Simulation summary

[LAK + Landauer transport] Si at the Σ5 (310)[001] symmetric tilt grain boundary in fcc Rh, dopant on Rh site, 4.38 dopant atoms/nm² (remark: the same calculation in r2SCAN missed its lab check on pure metals' clean boundaries; may not be converged): segregation-induced change in GB specific resistance = 0.11 fΩ m², RA product = 0.613 fΩ m², mean electron reflectance = 59.3 %, G/A (Landauer) = 0.9684 ×10¹⁵ S/m²
[LAK + Landauer transport] hcp Ru (112̄3)[11̄00] symmetrical tilt grain boundary containing Zn, dopant on Ru site, 3.63 dopant atoms/nm² (remark: the same calculation in r2SCAN missed its lab check on pure metals' clean boundaries; may not be converged): segregation-induced change in GB specific resistance = 0.021 fΩ m², RA product = 0.678 fΩ m², mean electron reflectance = 54.2 %, G/A (Landauer) = 0.7999 ×10¹⁵ S/m²
[PBEsol + Landauer transport] Ta at the Σ9 (221)[11̄0] symmetric tilt boundary in face-centred cubic Cu, dopant on Cu site, 1.3 dopant atoms/nm² (remark: the same calculation in r2SCAN missed its lab check on pure metals' clean boundaries; may not be converged): segregation-induced change in GB specific resistance = 0.222 fΩ m², RA product = 0.469 fΩ m², mean electron reflectance = 34.8 %, G/A (Landauer) = 0.7427 ×10¹⁵ S/m²
[r2SCAN + Landauer transport] Co substituting for Al at the Σ5 (310)[001] symmetric tilt grain boundary in CsCl-type NiAl, 1.29 solute atoms per nm² (remark: this method missed its lab check on pure metals' clean boundaries; the functionals differ widely on the added resistance; what a magnetic solute adds depends strongly on the functional; may not be converged): segregation-induced change in GB specific resistance = -0.005 fΩ m², RA product = 0.570 fΩ m², mean electron reflectance = 36.3 %, G/A (Landauer) = 0.6374 ×10¹⁵ S/m²
[r2SCAN + Landauer transport] Al at the Σ5 (210)[001] symmetric tilt grain boundary in fcc Ir, dopant on Ir site, 6.05 dopant atoms/nm² (remark: this method missed its lab check on pure metals' clean boundaries; may not be converged): segregation-induced change in GB specific resistance = 0.624 fΩ m², RA product = 1.08 fΩ m², mean electron reflectance = 68.9 %, G/A (Landauer) = 0.6380 ×10¹⁵ S/m²
[PBEsol + Landauer transport] interstitial F at the (211) twin boundary in θ-CuAl2, solute coverage of 1.36 nm⁻² (remark: the same calculation in r2SCAN missed its lab check on pure metals' clean boundaries; may include another fault beside the boundary; may not be converged): segregation-induced change in GB specific resistance = 0.049 fΩ m², RA product = 0.916 fΩ m², mean electron reflectance = 47.5 %, G/A (Landauer) = 0.5182 ×10¹⁵ S/m²
[PBEsol + Landauer transport] Σ3 (111) symmetric tilt grain boundary about the [11̄0] axis in CsCl-type RuAl, with Cl substituting for Ru, solute coverage of 6.49 nm⁻² (remark: the same calculation in r2SCAN missed its lab check on pure metals' clean boundaries; the solute changed the boundary's structure; may not be converged): segregation-induced change in GB specific resistance = 1.95 fΩ m², RA product = 3.45 fΩ m², mean electron reflectance = 82.7 %, G/A (Landauer) = 0.2400 ×10¹⁵ S/m²
[LAK + Landauer transport] S substituting for Sc at the Σ5 (210)[001] symmetric tilt grain boundary in L12 Al3Sc, 2.68 solute atoms per nm² (remark: the same calculation in r2SCAN missed its lab check on pure metals' clean boundaries; may not be converged): segregation-induced change in GB specific resistance = 0.65 fΩ m², RA product = 2.21 fΩ m², mean electron reflectance = 55.9 %, G/A (Landauer) = 0.2528 ×10¹⁵ S/m²
[r2SCAN + Landauer transport] Co at the Σ3 STGB (boundary plane (111), tilt axis [11̄0]) in bcc W, interstitial, 5.75 solute atoms/nm² (remark: this method missed its lab check on pure metals' clean boundaries; may not be converged): segregation-induced change in GB specific resistance = -0.25 fΩ m², RA product = 1.22 fΩ m², mean electron reflectance = 50.7 %, G/A (Landauer) = 0.4162 ×10¹⁵ S/m²
[r2SCAN + Landauer transport] Ti replacing Si at the (131) twin boundary of C54-type TiSi₂, coverage of 1.37 solute atoms per nm², with c the longest axis and a the shortest (remark: this method missed its lab check on pure metals' clean boundaries; may not be converged): segregation-induced change in GB specific resistance = -0.050 fΩ m², RA product = 1.89 fΩ m², mean electron reflectance = 54.1 %, G/A (Landauer) = 0.2862 ×10¹⁵ S/m²
[LAK + Landauer transport] interstitial O in a bcc Mo Σ27 (1 4̄ 1)/(1̄1 4̄ 5) asymmetric GB with 35.4° misorientation, rank 8 among 87 sites, lowest MLIP energy first, solute density 0.79 nm⁻² (remark: the same calculation in r2SCAN missed its lab check on pure metals' clean boundaries): segregation-induced change in GB specific resistance = 0.037 fΩ m², RA product = 1.03 fΩ m², average electron reflection coefficient, incident from the (1 4̄ 1) grain = 55.3 %, average electron reflection coefficient, incident from the (1̄1 4̄ 5) grain = 54.4 %, G/A (Landauer) = 0.5307 ×10¹⁵ S/m²
[r2SCAN + Landauer transport] Cu replacing Ni at a (110) twin boundary in NiSi (MnP-type), solute coverage of 1.47 nm⁻² (remark: this method missed its lab check on pure metals' clean boundaries; may not be converged): segregation-induced change in GB specific resistance = -0.040 fΩ m², RA product = 1.13 fΩ m², mean electron reflectance = 40.6 %, G/A (Landauer) = 0.3597 ×10¹⁵ S/m²
[PBEsol + Landauer transport] O interstitial at the 61.9° Σ17 (1 5̄ 5)/(7̄ 1̄ 1) asymmetric GB of CaF2-type CoSi₂, rank 26 among 77 sites, lowest MLIP energy first, solute density 0.99 nm⁻² (remark: the same calculation in r2SCAN missed its lab check on pure metals' clean boundaries; may depend on the cell's size; may not be converged): segregation-induced change in GB specific resistance = 0.050 fΩ m², RA product = 2.91 fΩ m², average electron reflection coefficient, incident from the (1 5̄ 5) grain = 70.2 %, average electron reflection coefficient, incident from the (7̄ 1̄ 1) grain = 70.0 %, G/A (Landauer) = 0.2405 ×10¹⁵ S/m²